At the PBE level, monoclinic Pb$_6$S$_5$Te (P2/m, #10) shows a volume of 28.4 Å³/atom.